Ba<sub>4</sub>TeO<sub>3</sub> [Pm-3m] by DFT (PBEsol) (remark: doubtful: the cell and its end members may not have kept one structure) -> mixing enthalpy with respect to Fm-3m BaO and Fm-3m BaTe 531.7 meV/atom
ZnIn<sub>2</sub>SnSb<sub>4</sub> [I-42m] by DFT-LDA -> E<sub>f</sub> -0.1 eV per atom
GaAl<sub>5</sub>N<sub>5</sub>P [P3m1], +2% equibiaxial strain in (0001) by MGGAC -> N(E) within ~0.4 eV of E<sub>F</sub> 0.027 states/eV per atom
SnS2 [Fd-3m], +5.4% shear strain between [001] and [110] by r2SCAN+D3(BJ) -> calculated band-gap energy 1.3 eV; vs observed: unstrained SnS2 (CdI2 type, P-3m1): band gap 2.22 eV (single crystal, 300 K, indirect, allowed transitions, optical absorption)